DFT results

gaseous RhOF2, name: difluorooxorhodium / r²SCAN-D4//ωB97X-D3(BJ) (remark: not checked against measurements; the double hybrid and the other functionals disagree) / first VDE of the corresponding monoanion 3.54 eV
a-SiO2 slab with 4.1 surface OH per nm², reaction O-H* + WF6 → O-WF5* + HF at a full inhibitor layer of bis(dimethylamino)dimethylsilane (bound by SiMe2(NMe2)2 + H* → SiC4H12N* + C2H7N; 2.1 per nm²), simulation cell cross-section 1.45 nm² / r²SCAN+rVV10 (remark: not checked against measurements; one patch of a glass that a learned potential made; the slab has a lower form) / TS energy relative to separated reactants 0.60 eV / ΔE‡ (from the adsorbed state) 1.04 eV / shift of the transition-state energy by the inhibitor, inhibited less uninhibited surface, each at its best site 0.65 eV / reaction energy from the separated reactants to the adsorbed products -0.02 eV / ΔE, separated reactants → separated products 0.17 eV
amorphous InGaZnO4 surface with OH at an areal density of 6.9 nm⁻², surface Ga atom (bonded to H and 3 O; 0.9 Å below the adsorbate-free surface's top heavy atom) beside reacted trisilylamine (split into H8NSi3 (on O) and H (on Ga)), coverage 0.86 × 10¹⁴ cm⁻² / r²SCAN+rVV10 (remark: one small patch, and a learned potential made the glass; the surface is metastable, as it has a lower form; other products may be lower) / bonded Ga–H distance 1.54 Å / d_min(Ga–O) 1.84 Å / longest Ga–O bond length 1.96 Å
OH-terminated 4H-SiC(0001) (one OH per surface Si atom), Hf atom (in C8H25HfN4; bonded to 4 N, and to O of the surface) of reacted Hf(NMe2)4 (turned into C8H25HfN4 (with H from the slab, on O)), coverage 1.02 × 10¹⁴ cm⁻² / PBEsol ΔSCF on r²SCAN+rVV10 geometries (remark: its lab check passed, but had no case like this; an idealized termination; its calibration, in a metal, may not carry over; other products may be lower; less sure for a transition metal in a compound) / binding energy E_b of the hafnium 4f7/2 level with respect to the vacuum level of the surface without adsorbates (calibrated to one measured line) 20.48 eV